Calculated properties

VFeNiRh (Pmmm) by r2SCAN meta-GGA → N_3d(E_F) of V in states/(eV·V atom) 0.66, N_3d(E_F) of Fe in states/(eV·Fe atom) 0.37, N_3d(E_F) of Ni in states/(eV·Ni atom) 0.32, N_4d(E_F) of Rh in states/(eV·Rh atom) 0.23
Cu13P2 (P-1) by r2SCAN meta-GGA → N_3d(E_F) of Cu in states/(eV·Cu atom) 0.081, N_3p(E_F) of P in states/(eV·P atom) 0.36
Ta2RhC (R-3m) by r2SCAN meta-GGA → N_5d(E_F) of Ta in states/(eV·Ta atom) 0.45, N_4d(E_F) of Rh in states/(eV·Rh atom) 0.53, N_2p(E_F) of C in states/(eV·C atom) 0.057
SrNb5Se8 (C2/m) by r2SCAN meta-GGA → N_4d(E_F) of Sr in states/(eV·Sr atom) 0.043, N_4d(E_F) of Nb in states/(eV·Nb atom) 0.54, N_4p(E_F) of Se in states/(eV·Se atom) 0.081
Ba2Mg12Ag7 (P-6) by r2SCAN meta-GGA → N_5d(E_F) of Ba in states/(eV·Ba atom) 0.92, N_4d(E_F) of Ag in states/(eV·Ag atom) 0.023
Zr4Ag3 (I4/mmm) by r2SCAN meta-GGA → N_4d(E_F) of Zr in states/(eV·Zr atom) 0.57, N_4d(E_F) of Ag in states/(eV·Ag atom) 0.038
La2Ir5Ge4 (Fmmm) by r2SCAN meta-GGA → N_5d(E_F) of La in states/(eV·La atom) 0.50, N_4f(E_F) of La in states/(eV·La atom) 0.093, N_5d(E_F) of Ir in states/(eV·Ir atom) 0.35, N_4s(E_F) of Ge in states/(eV·Ge atom) 0.040, N_4p(E_F) of Ge in states/(eV·Ge atom) 0.29
YPt2CuGa (I-4m2) by r2SCAN meta-GGA → N_4d(E_F) of Y in states/(eV·Y atom) 0.49, N_5d(E_F) of Pt in states/(eV·Pt atom) 0.20, N_3d(E_F) of Cu in states/(eV·Cu atom) 0.13, N_4s(E_F) of Ga in states/(eV·Ga atom) 0.086, N_4p(E_F) of Ga in states/(eV·Ga atom) 0.43
Zr2AlAs (Amm2) by r2SCAN meta-GGA → N_4d(E_F) of Zr in states/(eV·Zr atom) 0.45, N_3p(E_F) of Al in states/(eV·Al atom) 0.077, N_4s(E_F) of As in states/(eV·As atom) 0.006, N_4p(E_F) of As in states/(eV·As atom) 0.050
CrMnPd6 (P4/mmm) by r2SCAN meta-GGA → N_3d(E_F) of Cr in states/(eV·Cr atom) 1.47, N_3d(E_F) of Mn in states/(eV·Mn atom) 0.14, N_4d(E_F) of Pd in states/(eV·Pd atom) 0.93
BaAg8As4 (I4/m) by r2SCAN meta-GGA → N_5d(E_F) of Ba in states/(eV·Ba atom) 0.20, N_4d(E_F) of Ag in states/(eV·Ag atom) 0.087, N_4s(E_F) of As in states/(eV·As atom) 0.013, N_4p(E_F) of As in states/(eV·As atom) 0.63
Pd3Au4Zn2 (C2/m) by r2SCAN meta-GGA → N_4d(E_F) of Pd in states/(eV·Pd atom) 0.29, N_5d(E_F) of Au in states/(eV·Au atom) 0.093, N_3d(E_F) of Zn in states/(eV·Zn atom) 0.005